Q: What does HSE06 give for Sr2CeZrN4 [P2/m] (1 + 1 superlattice)?
A: The mean bond length at the Ce site for 6-fold coordination is 2.381 Å and the mean bond length at the Zr site for 6-fold coordination is 2.306 Å.